[PBEsol] Co6Sc3TiZr2 (space group Cmmm, no. 65): density of electronic states g(E) within roughly 0.4 eV on either side of the Fermi level = 0.775 states/eV per atom, spin polarisation in the vicinity of the Fermi level = 6.33 %, maximum spin magnetic moment on a single atom = 0.627 Bohr magnetons
[HSE06] Al9NbTa2 (space group Fmmm, no. 69): density of electronic states g(E) within roughly 0.4 eV on either side of the Fermi level = 0.125 states/eV per atom
[optB86b-vdW] NbSe12Y6 (space group R-3, no. 148): density of electronic states g(E) within roughly 0.4 eV on either side of the Fermi level = 0.498 states/eV per atom
[r2SCAN+SOC] Ge4HfTa4Ti2Zr (space group Amm2, no. 38), at a pressure of 16 GPa: density of electronic states g(E) within roughly 0.4 eV on either side of the Fermi level = 0.481 states/eV per atom
[r2SCAN+D3(BJ)] Nb2S8SnTi (space group P-1, no. 2), -1.5% axial strain in the [001] direction: density of electronic states g(E) within roughly 0.4 eV on either side of the Fermi level = 0.425 states/eV per atom, total energy per atom referenced to zero strain = 1.869 meV/atom, uniaxial stress (+ tensile, − compressive) = -1.905 GPa
[PBEsol] GeIn5 (space group P2/m, no. 10): density of electronic states g(E) within roughly 0.4 eV on either side of the Fermi level = 0.448 states/eV per atom
[r2SCAN] Cr2Fe3CoGa2C2 (space group Fmmm): density of electronic states g(E) within roughly 0.4 eV on either side of the Fermi level = 0.675 states/eV per atom, spin polarisation in the vicinity of the Fermi level = -32.95 %, maximum phonon frequency at Γ (simulation cell) = 707.2 cm^-1, maximum spin magnetic moment on a single atom = 2.279 Bohr magnetons, enthalpy of mixing ΔH_mix from the P4/mmm end members CrCo2GaC and CrFe2GaC = 3.304 meV/atom
[HSE06] AuRu2Sc3 (space group P4/mmm, no. 123): density of electronic states g(E) within roughly 0.4 eV on either side of the Fermi level = 0.325 states/eV per atom